- La4Pt2In5 (P2/m): r²SCAN average Bader charge of La 1.42 e, average Bader charge of Pt -1.46 e, average Bader charge of In -0.55 e
- Zn$_5$Rh$_6$Mn (Cmmm): r²SCAN average Bader charge of Mn 0.88 e, average Bader charge of Rh -0.52 e, average Bader charge of Zn 0.45 e
- SnAgY (P6$_3$mc): r²SCAN average Bader charge of Y 1.66 e, average Bader charge of Ag -0.80 e, average Bader charge of Sn -0.85 e
- InSe$_3$ (P1): r2SCAN+rVV10 average Bader charge of In 1.12 e, average Bader charge of Se -0.37 e
- Fe$_4$YCa$_2$SbO$_{12}$ (P-1): r2SCAN+U average Bader charge of Ca 1.62 e, average Bader charge of Y 2.28 e, average Bader charge of Fe 1.84 e, average Bader charge of Sb 3.08 e, average Bader charge of O -1.33 e
- In$_2$Au$_2$PdNiZr$_2$ (P-4m2): r²SCAN average Bader charge of Zr 1.67 e, average Bader charge of Ni -0.69 e, average Bader charge of Pd -0.92 e, average Bader charge of Au -1.22 e, average Bader charge of In 0.36 e
- yttrium hexaboride (Pm-3m): r²SCAN average Bader charge of Y 1.93 e, average Bader charge of B -0.32 e
- Fe(C4H4N8)(SCN)2·2H2O (P-1): r2SCAN+rVV10 average Bader charge of Fe 1.41 e, average Bader charge of C 0.89 e, average Bader charge of O -1.19 e, average Bader charge of N -0.78 e, average Bader charge of H 0.40 e, average Bader charge of S 0.15 e
- Sc5CoGa2 (Pbam): r²SCAN average Bader charge of Sc 1.33 e, average Bader charge of Co -2.47 e, average Bader charge of Ga -2.08 e
- Ca8AgN4 (I4/m): r²SCAN average Bader charge of Ag -1.89 e, average Bader charge of Ca 1.31 e, average Bader charge of N -2.10 e
- AgPdLa$_2$As$_2$O$_2$ (P-4m2): r²SCAN average Bader charge of La 2.01 e, average Bader charge of Pd -0.23 e, average Bader charge of Ag 0.02 e, average Bader charge of As -0.55 e, average Bader charge of O -1.35 e
- FeY$_2$Si$_2$ (Immm): r²SCAN average Bader charge of Y 1.57 e, average Bader charge of Fe -0.53 e, average Bader charge of Si -1.31 e
- NpLa$_3$Rb$_3$S$_8$ (R-3m): r2SCAN+rVV10 average Bader charge of Rb 0.81 e, average Bader charge of La 1.93 e, average Bader charge of Np 2.06 e, average Bader charge of S -1.29 e
- TlPr$_3$ (Pm-3m): r²SCAN average Bader charge of Pr 0.62 e, average Bader charge of Tl -1.85 e
- HgPb$_2$Cl$_6$ (Pnnm): r2SCAN+rVV10 average Bader charge of Pb 1.35 e, average Bader charge of Hg 0.97 e, average Bader charge of Cl -0.61 e
- Sc2S3-type lutetium(III) selenide: r2SCAN+rVV10 average Bader charge of Lu 1.91 e, average Bader charge of Se -1.27 e
- Ti5AgGa3 (P63/mcm): r²SCAN average Bader charge of Ti 0.96 e, average Bader charge of Ag -0.56 e, average Bader charge of Ga -1.41 e
- KAl$_3$Si$_3$O$_{12}$H$_2$ (Cc): r²SCAN average Bader charge of K 0.90 e, average Bader charge of Al 2.59 e, average Bader charge of H 0.59 e, average Bader charge of Si 3.34 e, average Bader charge of O -1.66 e
- PrRhGe (Pnma): r²SCAN average Bader charge of Pr 1.47 e, average Bader charge of Rh -1.00 e, average Bader charge of Ge -0.47 e
- Sc$_6$GeSe$_2$S$_3$ (C2/m): r²SCAN average Bader charge of Sc 1.62 e, average Bader charge of Ge -1.94 e, average Bader charge of Se -1.45 e, average Bader charge of S -1.62 e
- NpSrCs$_2$O$_6$ (Fm-3m): r²SCAN average Bader charge of Cs 0.86 e, average Bader charge of Sr 1.65 e, average Bader charge of Np 2.91 e, average Bader charge of O -1.05 e
- PtNi$_2$ (P-1): r²SCAN average Bader charge of Ni 0.25 e, average Bader charge of Pt -0.50 e
- Cs2GaNpBr6 (C2/m): r2SCAN+U average Bader charge of Cs 0.88 e, average Bader charge of Ga 0.70 e, average Bader charge of Np 1.97 e, average Bader charge of Br -0.74 e
- CoCaF$_5$ (C2/m): r2SCAN+U average Bader charge of Ca 1.72 e, average Bader charge of Co 2.03 e, average Bader charge of F -0.75 e